When C7H6N2 [P21] is calculated with LDA (remark: doubtful), the reciprocal of the direction-averaged inverse hole effective mass is 7.227 m_e. When Ag2MgI4 [Cmmm, no. 65] is calculated with GGA-PBEsol (remark: doubtful), the reciprocal of the direction-averaged inverse hole effective mass is 0.372 m_e. We ran r2SCAN+rVV10 on ordered Mo0.75W0.25Te2 [Imm2, no. 44] (biaxial ε_∥ = -0.75%, (010) plane) (remark: doubtful) and found that its reciprocal of the direction-averaged inverse hole effective mass is 0.645 m_e. When CsPbCoH6 [Cm, no. 8] is calculated with optB86b-vdW (remark: doubtful), the reciprocal of the direction-averaged inverse hole effective mass is 3.059 m_e. When Sc6WO12 [R-3] (at 3 GPa) is calculated with r²SCAN, the reciprocal of the direction-averaged inverse hole effective mass is 1.172 m_e. We ran GGA-PBEsol on CdZn3Se3Te [R3m, no. 160] and found that its reciprocal of the direction-averaged inverse hole effective mass is 0.197 m_e. When C2H6Zn [P2_1/c, no. 14] (under 0.5 GPa pressure) is calculated with HSE06+D3(BJ) (remark: doubtful), the reciprocal of the direction-averaged inverse hole effective mass is 1.912 m_e. We ran r²SCAN on SrTa4O11 [P6_322, no. 182] (+2% strain along the [1-100] axis, no transverse cell relaxation) (remark: doubtful) and found that its reciprocal of the direction-averaged inverse hole effective mass is 1.514 m_e. When AlAgMo2O8 [P-3m1, no. 164] (using the ScAgMo2O8 cell parameters) is calculated with r2SCAN+rVV10 (remark: doubtful), the reciprocal of the direction-averaged inverse hole effective mass is 6.908 m_e. We ran mTASK on cotunnite HfO2 [Pnma] and found that its reciprocal of the direction-averaged inverse hole effective mass is 1.031 m_e. When AlAsO4 [Cmcm, no. 63] is calculated with AK13 (remark: doubtful), the reciprocal of the direction-averaged inverse hole effective mass is 3.359 m_e. We ran GGA-PBEsol on Ba2AlGaSn2H2 [P3m1] (+2.25% uniaxial strain along [0001]) and found that its reciprocal of the direction-averaged inverse hole effective mass is 0.147 m_e, its strain energy is 1.332 meV atom⁻¹ and its uniaxial stress (+ tensile, − compressive) is 0.921 GPa. We ran r2SCAN+D3(BJ) on C14H12O8S4 [P-1, no. 2] (under biaxial strain of +2% in the (001) plane, other dimensions fixed) (remark: doubtful) and found that its reciprocal of the direction-averaged inverse hole effective mass is 2.417 m_e. When Mg2SnO4 [C2/m, no. 12] (uniaxial strain ∥ [100]: +0.75%) is calculated with MVS, the reciprocal of the direction-averaged inverse hole effective mass is 2.354 m_e. When CSe2 [P4_2/mnm, no. 136] (under 2 GPa pressure) is calculated with SOGGA (remark: doubtful), the reciprocal of the direction-averaged inverse hole effective mass is 0.624 m_e. When C34H44 [P-1, no. 2] (under 0.5 GPa pressure) is calculated with HISS (remark: doubtful), the reciprocal of the direction-averaged inverse hole effective mass is 6.588 m_e. When PbSnSe2 [Amm2] is calculated with v2-sregTM, the reciprocal of the direction-averaged inverse hole effective mass is 0.171 m_e. When Cs3H2F [Cmcm, no. 63] is calculated with r²SCAN, the reciprocal of the direction-averaged inverse hole effective mass is 0.950 m_e and the energy relative to the ordered I4/mmm structure is -1.796 meV atom⁻¹. We ran MS1 on ScInTeS5 [P1, no. 1] and found that its reciprocal of the direction-averaged inverse hole effective mass is 1.444 m_e. When GeBr4 [C2/c] (at 8 GPa) is calculated with revTPSS, the reciprocal of the direction-averaged inverse hole effective mass is 0.608 m_e. When NaZrPO5 [C2/c] (+3.6% biaxial strain in the (001) plane) is calculated with r²SCAN (remark: doubtful), the reciprocal of the direction-averaged inverse hole effective mass is 0.885 m_e. When orthorhombic YCrO3 (+1.6% strain along the [100] axis, no transverse cell relaxation) is calculated with r²SCAN (remark: not the ground state), the reciprocal of the direction-averaged inverse hole effective mass is 2.737 m_e, the largest local spin magnetic moment μ_spin is 2.833 Bohr magnetons, the strain energy is 2.778 meV atom⁻¹ and the uniaxial stress (+ tensile, − compressive) is 5.479 GPa. Measurements on unstrained YCrO3 (Pnma) find an ordered moment of 2.96 μB (for Cr, 4.2 K). We ran r²SCAN on LaAlTa2O8 [I-4] and found that its reciprocal of the direction-averaged inverse hole effective mass is 1.591 m_e. We ran GGA-PBEsol on sphalerite ZnTe (+3.38% [110]/[001] shear strain) and found that its reciprocal of the direction-averaged inverse hole effective mass is 0.195 m_e, its strain energy is 3.211 meV atom⁻¹ and its shear stress component is 1.088 GPa. Measurements on unstrained ZnTe (zincblende, F-43m) find a hole mass of 0.6 m_e. We ran r²SCAN on LiAgC2 [P-6m2, no. 187] (biaxial ε_∥ = -1.5%, (0001) plane) and found that its reciprocal of the direction-averaged inverse hole effective mass is 1.260 m_e, its strain energy is 1.865 meV atom⁻¹ and its direction-averaged in-plane stress σ_ip (positive for tension) is -1.030 GPa. When Na3TeF [Pm-3m, no. 221] (under biaxial strain of +1.5% in the (001) plane, other dimensions fixed) is calculated with GGA-PBEsol, the reciprocal of the direction-averaged inverse hole effective mass is 0.778 m_e, the strain energy is 1.680 meV atom⁻¹ and the direction-averaged in-plane stress σ_ip (positive for tension) is 1.073 GPa. When As4Se2S3 [C2/c, no. 15] (uniaxial strain ∥ [100]: -3.6%) is calculated with rev-vdW-DF2, the reciprocal of the direction-averaged inverse hole effective mass is 0.279 m_e, the median ħω of optical transitions is 2.977 eV, the strain energy is 7.047 meV atom⁻¹ and the uniaxial stress (+ tensile, − compressive) is -2.558 GPa. We ran LDA on C14H12Ag2F6N4O4 [P-1, no. 2] and found that its reciprocal of the direction-averaged inverse hole effective mass is 2.891 m_e. When Na2TlNbO4 [I-42m, no. 121] is calculated with mBJ, the reciprocal of the direction-averaged inverse hole effective mass is 2.140 m_e. We ran GFN1-xTB (tight binding) on B5AlN4P2 [R3] (+1% biaxial strain in the (0001) plane) and found that its reciprocal of the direction-averaged inverse hole effective mass is 0.626 m_e, its strain energy is 2.703 meV atom⁻¹ and its direction-averaged in-plane stress σ_ip (positive for tension) is 4.574 GPa. When In3Sc2N5 [C2/m] (+3% uniaxial strain along [001], other dimensions held) is calculated with AK13, the reciprocal of the direction-averaged inverse hole effective mass is 0.542 m_e. We ran r2SCAN+D3(BJ) on Kr [Fm-3m, no. 225] (biaxial ε_∥ = +3%, (111) plane) and found that its reciprocal of the direction-averaged inverse hole effective mass is 2.139 m_e, its strain energy is 1.629 meV atom⁻¹ and its direction-averaged in-plane stress σ_ip (positive for tension) is 0.167 GPa.